Fe3Rh5Si2 (R-3m, #166), double counting: fixed, bands: r2scan, kelvin: 600 | r²SCAN+DMFT at 600 K with a fixed double counting, paramagnetic | DMFT bandgap E_g in the PM phase: 0.0 eV | largest long-time local moment (z component, paramagnetic DMFT): 2.81 μB | largest DMFT instantaneous on-site magnetic moment (z component): 2.96 μB
LaFe2CAs (Cmcm, #63), double counting: fixed, bands: pbesol, kelvin: 600 | PBEsol+DMFT at 600 K with a fixed double counting, paramagnetic | DMFT bandgap E_g in the PM phase: 0.0 eV | mass renormalisation factor within DMFT: 1.90 | DMFT Sommerfeld coefficient per mole of formula units: 17.2 mJ/(mol K²) | largest long-time local moment (z component, paramagnetic DMFT): 0.70 μB | largest DMFT instantaneous on-site magnetic moment (z component): 1.94 μB
Zr6MnRu3Al2O2 (P4mm, #99) | PBEsol+DMFT at 600 K with a fixed double counting, paramagnetic | DMFT bandgap E_g in the PM phase: 0.0 eV | instantaneous local moment (DFT+DMFT): 3.26 μB | local magnetic moment at long times in dynamical mean-field theory: 2.92 μB
LaCoC (P42/mmc), double counting: fixed, bands: pbesol, kelvin: 600 | PBEsol+DMFT at 600 K with a fixed double counting, paramagnetic | DMFT bandgap E_g in the PM phase: 0.0 eV | mass renormalisation factor within DMFT: 2.53 | DMFT Sommerfeld coefficient per mole of formula units: 23.0 mJ/(mol K²) | largest long-time local moment (z component, paramagnetic DMFT): 0.76 μB | largest DMFT instantaneous on-site magnetic moment (z component): 1.57 μB
TiMoMnRu3Ga2 (Cmme, #67), double counting: fixed, bands: pbesol, kelvin: 600 | PBEsol+DMFT at 600 K with a fixed double counting, paramagnetic | DMFT bandgap E_g in the PM phase: 0.0 eV | mass renormalisation factor within DMFT: 2.09 | DMFT Sommerfeld coefficient per mole of formula units: 33.3 mJ/(mol K²) | largest long-time local moment (z component, paramagnetic DMFT): 1.29 μB | largest DMFT instantaneous on-site magnetic moment (z component): 2.31 μB
Y3Fe4B4H2 (I4/mmm, #139), double counting: fixed, bands: pbesol, kelvin: 600 | PBEsol+DMFT at 600 K with a fixed double counting, paramagnetic | DMFT bandgap E_g in the PM phase: 0.0 eV | mass renormalisation factor within DMFT: 1.79 | DMFT Sommerfeld coefficient per mole of formula units: 61.8 mJ/(mol K²) | largest long-time local moment (z component, paramagnetic DMFT): 0.69 μB | largest DMFT instantaneous on-site magnetic moment (z component): 1.87 μB
TiVPd2Si2 (P21/m, #11), double counting: fixed, bands: pbesol, kelvin: 600 | PBEsol+DMFT at 600 K with a fixed double counting, paramagnetic | DMFT bandgap E_g in the PM phase: 0.0 eV | mass renormalisation factor within DMFT: 1.67 | DMFT Sommerfeld coefficient per mole of formula units: 20.3 mJ/(mol K²) | largest long-time local moment (z component, paramagnetic DMFT): 0.99 μB | largest DMFT instantaneous on-site magnetic moment (z component): 2.17 μB
ScMnC2 (P63/mmc, #194), double counting: fixed, bands: pbesol, kelvin: 600 | PBEsol+DMFT at 600 K with a fixed double counting, paramagnetic | DMFT bandgap E_g in the PM phase: 0.0 eV | mass renormalisation factor within DMFT: 4.13 | DMFT Sommerfeld coefficient per mole of formula units: 39.5 mJ/(mol K²) | largest long-time local moment (z component, paramagnetic DMFT): 1.75 μB | largest DMFT instantaneous on-site magnetic moment (z component): 2.53 μB
NiPd3Au7 (Cm, #8), double counting: fixed, bands: r2scan, kelvin: 600 | r²SCAN+DMFT at 600 K with a fixed double counting, paramagnetic | DMFT bandgap E_g in the PM phase: 0.0 eV | largest long-time local moment (z component, paramagnetic DMFT): 0.60 μB | largest DMFT instantaneous on-site magnetic moment (z component): 1.00 μB
Ta8MnB18 (R-3m, #166), double counting: fixed, bands: r2scan, kelvin: 600 | r²SCAN+DMFT at 600 K with a fixed double counting, paramagnetic | DMFT bandgap E_g in the PM phase: 0.0 eV | local magnetic moment at long times in dynamical mean-field theory: 2.21 μB | instantaneous local moment (DFT+DMFT): 2.79 μB
LiCa2NiN2 (P42/mnm, #136), double counting: fixed, bands: r2scan, kelvin: 600 | r²SCAN+DMFT at 600 K with a fixed double counting, paramagnetic | DMFT bandgap E_g in the PM phase: 1.4 eV | largest long-time local moment (z component, paramagnetic DMFT): 0.85 μB | largest DMFT instantaneous on-site magnetic moment (z component): 1.10 μB
BaVO3 (P63/mmc, #194), double counting: following, bands: r2scan, kelvin: 600 | r²SCAN+DMFT at 600 K, paramagnetic | DMFT bandgap E_g in the PM phase: 0.0 eV | largest long-time local moment (z component, paramagnetic DMFT): 0.68 μB | largest DMFT instantaneous on-site magnetic moment (z component): 1.66 μB
LuFeBC (Pmc21, #26), double counting: fixed, bands: r2scan, kelvin: 600 | r²SCAN+DMFT at 600 K with a fixed double counting, paramagnetic | DMFT bandgap E_g in the PM phase: 0.0 eV | largest long-time local moment (z component, paramagnetic DMFT): 0.80 μB | largest DMFT instantaneous on-site magnetic moment (z component): 1.91 μB
cubic perovskite strontium chromite (Pm-3m, #221), j: 0.77, double counting: following, bands: pbesol, kelvin: 600 | PBEsol+DMFT at 600 K with J = 0.77 eV, paramagnetic | DMFT bandgap E_g in the PM phase: 0.0 eV | mass renormalisation factor within DMFT: 3.27 | DMFT Sommerfeld coefficient per mole of formula units: 26.0 mJ/(mol K²) | largest long-time local moment (z component, paramagnetic DMFT): 1.73 μB | largest DMFT instantaneous on-site magnetic moment (z component): 2.30 μB
VMn3Al2C2 (P63/mmc), double counting: fixed, bands: pbesol, kelvin: 600 | PBEsol+DMFT at 600 K with a fixed double counting, paramagnetic | DMFT bandgap E_g in the PM phase: 0.0 eV | mass renormalisation factor within DMFT: 1.89 | DMFT Sommerfeld coefficient per mole of formula units: 36.9 mJ/(mol K²) | largest long-time local moment (z component, paramagnetic DMFT): 0.77 μB | largest DMFT instantaneous on-site magnetic moment (z component): 2.07 μB
HfMoFe4Ga2 (P4/mmm, #123), double counting: fixed, bands: pbesol, kelvin: 600 | PBEsol+DMFT at 600 K with a fixed double counting, paramagnetic | DMFT bandgap E_g in the PM phase: 0.0 eV | largest long-time local moment (z component, paramagnetic DMFT): 0.28 μB | largest DMFT instantaneous on-site magnetic moment (z component): 1.78 μB
ordered Hf0.25Zr0.25Ti0.5Mn2 (R3m, #160), double counting: fixed, bands: r2scan, kelvin: 600 | r²SCAN+DMFT at 600 K with a fixed double counting, paramagnetic | DMFT bandgap E_g in the PM phase: 0.0 eV | largest long-time local moment (z component, paramagnetic DMFT): 1.00 μB | largest DMFT instantaneous on-site magnetic moment (z component): 2.31 μB
Ti4CrMnInAl (R3m, #160), u: 4.4, double counting: fixed, bands: pbesol, kelvin: 600 | PBEsol+DMFT at 600 K with U = 4.4 eV and a fixed double counting, paramagnetic | DMFT bandgap E_g in the PM phase: 0.0 eV | largest long-time local moment (z component, paramagnetic DMFT): 2.30 μB | largest DMFT instantaneous on-site magnetic moment (z component): 3.05 μB
orthorhombic MnCoSi (Pnma), double counting: fixed, kelvin: 600 | r²SCAN+DMFT at 600 K with a fixed double counting, paramagnetic | DMFT bandgap E_g in the PM phase: 0.0 eV | largest long-time local moment (z component, paramagnetic DMFT): 2.55 μB | largest DMFT instantaneous on-site magnetic moment (z component): 2.98 μB
Li11Ni13O32 (R32, #155), double counting: following, bands: r2scan, kelvin: 600 | r²SCAN+DMFT at 600 K, paramagnetic | DMFT bandgap E_g in the PM phase: 0.0 eV | mass renormalisation factor within DMFT: 1.07 | DMFT Sommerfeld coefficient per mole of formula units: 49.3 mJ/(mol K²) | largest long-time local moment (z component, paramagnetic DMFT): 0.05 μB | largest DMFT instantaneous on-site magnetic moment (z component): 1.18 μB
TiMnFeAl (F-43m), double counting: fixed, bands: r2scan, kelvin: 600 | r²SCAN+DMFT at 600 K with a fixed double counting, paramagnetic | DMFT bandgap E_g in the PM phase: 0.0 eV | largest long-time local moment (z component, paramagnetic DMFT): 1.73 μB | largest DMFT instantaneous on-site magnetic moment (z component): 2.43 μB
Y2MoFe3 (P63/mmc, #194), double counting: fixed, bands: r2scan, kelvin: 600 | r²SCAN+DMFT at 600 K with a fixed double counting, paramagnetic | DMFT bandgap E_g in the PM phase: 0.0 eV | largest long-time local moment (z component, paramagnetic DMFT): 0.59 μB | largest DMFT instantaneous on-site magnetic moment (z component): 1.89 μB
TiNb4Se8 (P63/mmc, #194), double counting: fixed, bands: pbesol, kelvin: 600 | PBEsol+DMFT at 600 K with a fixed double counting, paramagnetic | DMFT bandgap E_g in the PM phase: 0.0 eV | mass renormalisation factor within DMFT: 1.69 | DMFT Sommerfeld coefficient per mole of formula units: 17.2 mJ/(mol K²) | largest long-time local moment (z component, paramagnetic DMFT): 0.63 μB | largest DMFT instantaneous on-site magnetic moment (z component): 1.70 μB
Fe18Al20Ge (P2/m, #10), double counting: fixed, bands: pbesol, kelvin: 600 | PBEsol+DMFT at 600 K with a fixed double counting, paramagnetic | DMFT bandgap E_g in the PM phase: 0.0 eV | mass renormalisation factor within DMFT: 2.22 | DMFT Sommerfeld coefficient per mole of formula units: 290.9 mJ/(mol K²) | largest long-time local moment (z component, paramagnetic DMFT): 1.06 μB | largest DMFT instantaneous on-site magnetic moment (z component): 1.93 μB